DFT results

| Crystal | Symmetry | Case | Theory | Remark | Result | expt. |
|---|---|---|---|---|---|---|
| RuPtInSb | Cm | - | SevenNet-l3i5 (machine-learned potential) | - | atomic volume 20 Å³/atom | - |
| Al4P3As | Pm | - | DFT-LDA | doubtful: it includes the strain energy of another functional's geometry | heat of formation -0.6 eV atom⁻¹ | - |
| Y2Pb2O7 | Fd-3m | - | DFT (r2SCAN) | - | atomic volume 14 Å³/atom | - |
| BaSrTi2O6 | Pm | -1.6% biaxial strain parallel to (100) | DFT (PBEsol) | - | calculated Eg 1.8 eV | Ba0.5Sr0.5TiO3 (alloy, Pm-3m): optical gap 3.05 eV (film, spin-coated at 5500 rpm on Si, annealed at 850 C, Tauc plot from reflectance) |
| CsLiCdF4 | P4/mmm | lattice fixed to that of CsLiZnF4 | DFT (PBE) | - | mean nearest-neighbour distance 2.258 Å; average distance from the Cd site to its 6 nearest neighbors 2.099 Å | - |
| Sn4S2TeSe | Pm | at 3 GPa | DFT (PBEsol) | - | longest Se–neighbour distance in the first coordination sphere 2.769 Å; dilatation ΔV/V -6.963 % | - |
| TiO2 | Fd-3m | -2.4% biaxial strain parallel to (001) | LAK | doubtful | hole conductivity effective mass (directional harmonic mean) 1.357 m0 | unstrained TiO2 (anatase, I41/amd): hole mass 0.8 m_e (298 K) |
| AlNbO4 | P-4m2 | - | DFT-LDA | - | atomic volume 9 Å³/atom | - |